{"formula": "rhombohedral GeS3Sn4Te2", "sg": "No. 160", "xc": "GGA-PBE", "remark": "doubtful: it includes the strain energy of another functional's geometry", "heat of formation [eV/atom]": -0.3}
{"formula": "cubic NiTc3", "sg": "No. 221", "xc": "GGA-PBEsol", "heat of formation [eV/atom]": 0.0}
{"formula": "rhombohedral ordered Mg0.5Hg0.5Te", "sg": "No. 160", "xc": "r²SCAN", "heat of formation [eV/atom]": -0.6}
{"formula": "trigonal Fe6Ge3Si3Zr", "sg": "No. 156", "xc": "GGA-PBEsol", "remark": "not the ground state", "heat of formation [eV/atom]": -0.5}
{"formula": "monoclinic Bi2In2Ni3", "sg": "No. 12", "xc": "GGA-PBE", "heat of formation [eV/atom]": -0.1}
{"formula": "orthorhombic CuIrNiRu", "sg": "No. 25", "xc": "GGA-PBEsol", "remark": "doubtful: it includes the strain energy of another functional's geometry", "heat of formation [eV/atom]": 0.1}
{"formula": "rhombohedral Cl4PbSr", "sg": "No. 166", "xc": "r2SCAN+rVV10+SOC", "remark": "doubtful: it includes the strain energy of another functional's geometry", "heat of formation [eV/atom]": -2.1}
{"formula": "trigonal IPTi", "sg": "No. 156", "case": "sheet, 1L nanosheet", "xc": "r²SCAN", "remark": "doubtful: it includes the strain energy of another functional's geometry", "heat of formation [eV/atom]": -0.7}
{"formula": "orthorhombic AsCu6SbSe8", "sg": "No. 38", "xc": "r²SCAN", "heat of formation [eV/atom]": -0.2}
{"formula": "monoclinic ordered Sn0.6Si0.35Ge0.05", "sg": "No. 6", "xc": "PET-OMat-S (machine-learned potential)", "heat of formation [eV/atom]": 0.1}
{"formula": "monoclinic Bi3S2Sb3SeTe6", "sg": "No. 8", "xc": "revPBE+D3(BJ)", "remark": "doubtful: it includes the strain energy of another functional's geometry", "heat of formation [eV/atom]": -0.3}
{"formula": "tetragonal C3NNb2Ti2", "sg": "No. 139", "xc": "PET-OMAD-S (machine-learned potential)", "heat of formation [eV/atom]": -1.0}
{"formula": "monoclinic C5Ta3W3", "sg": "No. 8", "xc": "PET-OMAD-S (machine-learned potential)", "heat of formation [eV/atom]": -0.3}
{"formula": "monoclinic GePtRuSi", "sg": "No. 4", "xc": "GGA-PBE", "heat of formation [eV/atom]": -0.4}
{"formula": "monoclinic ordered Sc0.8Al0.2N", "sg": "No. 12", "xc": "GGA-PBE", "remark": "doubtful: it includes the strain energy of another functional's geometry", "heat of formation [eV/atom]": -1.8}
{"formula": "2H-silicon carbide", "xc": "rSCAN", "remark": "doubtful: it includes the strain energy of another functional's geometry", "heat of formation [eV/atom]": -0.4, "observed": "SiC (phase not stated): formation enthalpy = -15 kcal/mol (298 K)"}
{"formula": "Cs2NiPd2Se4", "sg": "Fmmm", "xc": "SevenNet-0 (machine-learned potential)", "heat of formation [eV/atom]": -0.7}
{"formula": "orthorhombic As3N5", "sg": "No. 44", "xc": "SevenNet-0 (machine-learned potential)", "heat of formation [eV/atom]": 0.6}
{"formula": "orthorhombic ordered Mg0.6Zn0.4O", "sg": "No. 71", "xc": "r²SCAN", "heat of formation [eV/atom]": -2.4}
{"formula": "trigonal AlGaInN3", "sg": "No. 156", "xc": "LDA", "remark": "doubtful: it includes the strain energy of another functional's geometry", "heat of formation [eV/atom]": -1.0}
{"formula": "BaCaGa4P4", "sg": "P-3m1", "xc": "GGA-PBE", "heat of formation [eV/atom]": -0.7}
{"formula": "monoclinic GeHf2N4", "sg": "No. 6", "xc": "PET-OMAD-S (machine-learned potential)", "heat of formation [eV/atom]": -1.1}
{"formula": "Mg2Zn2SiGeO8", "sg": "Imm2", "xc": "SevenNet-0 (machine-learned potential)", "heat of formation [eV/atom]": -2.2}
{"formula": "monoclinic ordered RuGe0.5Si0.5", "sg": "No. 4", "xc": "PET-OMat-S (machine-learned potential)", "heat of formation [eV/atom]": -0.4}
{"formula": "monoclinic GaNbS2Se2", "sg": "No. 6", "case": "sheet, 1L nanosheet", "xc": "PBE+D3(BJ)", "heat of formation [eV/atom]": -0.6}
{"formula": "trigonal As2Ga3InSb2", "sg": "No. 156", "xc": "GGA-PBE", "heat of formation [eV/atom]": -0.2}
{"formula": "Li3Ga2AlS3O3", "sg": "P1", "xc": "WC", "heat of formation [eV/atom]": -1.6}
{"formula": "HfS3", "sg": "P21/m", "case": "sheet, 1 layer", "xc": "PBE+D3(BJ)", "heat of formation [eV/atom]": -1.3}
{"formula": "orthorhombic titanium monosilicide", "sg": "No. 65", "xc": "GGA-PBEsol", "heat of formation [eV/atom]": -0.6, "observed": "TiSi (Pnma): formation enthalpy = -39.2 kcal/mol (298 K)"}
{"formula": "monoclinic C2Ge2Si3Sn", "sg": "No. 8", "xc": "r²SCAN", "heat of formation [eV/atom]": 0.4}
{"formula": "trigonal potassium tellurite", "sg": "No. 147", "xc": "LDA", "remark": "doubtful: it includes the strain energy of another functional's geometry", "heat of formation [eV/atom]": -1.8}
{"formula": "LaYO3", "sg": "P21/m", "xc": "r²SCAN", "remark": "doubtful: it includes the strain energy of another functional's geometry", "heat of formation [eV/atom]": -3.8}